- Ge/AlP$_{1-x}$Sb$_x$ (x = 0.25) heterojunction on a (110) GaAs substrate: HSE06 with spin–orbit coupling (remark: this method failed a lab check: barrier for electrons) CBM of AlP$_{0.75}$Sb$_{0.25}$ relative to Ge -0.216 eV
- Ag–Nb bimetal interface: r2SCAN interfacial energy γ 0.723 J/m², work of separation W$_{sep}$ 2.399 J/m²
- SrZrO$_3$(001) (Pnma) on a single-layer WSe$_2$ substrate: r²SCAN+rVV10 (remark: it rests on a soft mode; an idealized interface; this method failed its lab check) inverse interface capacitance with both electronic and lattice screening 5.8 m²/F, static EOT adder with relaxed ions 2.0 Å
- YCuS$_2$(100) (Pnma)/ZnS(10-10) (P6$_3$mc) [4H polytype]: r²SCAN+rVV10 with HSE06 band edges VBM of YCuS$_2$ relative to ZnS 0.55 eV, CBM of YCuS$_2$ relative to ZnS -0.24 eV
- TiRu(110) (Pm-3m) on top of CdS(110) (F-43m): r²SCAN+rVV10 with HSE06 band edges (remark: this method failed a lab check: a barrier's change between two metals on one substrate) n-type SBH -0.20 eV, p-type SBH 2.31 eV
- P4/mmm TiAl(001) on P-3m1 Mg3Nb6O11(01-12): r²SCAN+rVV10 minimum distance across the interface d$_{min}$ 1.93 Å, interface dipole potential 1.62 eV
- largely disordered Be$_3$Sc/ZrO$_2$ gate stack, with 7 interfacial O atoms per nm²: r²SCAN with HSE06 band edges (remark: a learned potential made the glass; doubtful) p-type SBH 4.409 eV
- AlMg/HfO$_2$ gate stack: r2SCAN (remark: a learned potential made the glass) work function Φ of the detached electrode 3.618 eV, rigid work of separation 2.122 J/m²
- C2/c Cu6Sn5(100) on Fd-3m ZnAl2S4(110): r²SCAN+rVV10 minimum distance across the interface d$_{min}$ 2.27 Å, interface dipole potential -0.74 eV
- Pt$_3$Ru/HfSiO$_4$ gate stack: r2SCAN (remark: a learned potential made the glass) work function Φ of the detached electrode 5.196 eV, rigid work of separation 0.776 J/m²
- Rh(111)/berlinite-type GaPO$_4$(01−12) interface: r²SCAN+rVV10 with HSE06 band edges n-type SBH 2.49 eV
- Au$_2$O$_3$(010) (Fdd2)/InGaSb$_2$(100) (P-4m2) [zincblende (110)]: r²SCAN+rVV10 with HSE06 band edges VBM of Au$_2$O$_3$ relative to InGaSb$_2$ -1.33 eV, CBM of Au$_2$O$_3$ relative to InGaSb$_2$ 1.06 eV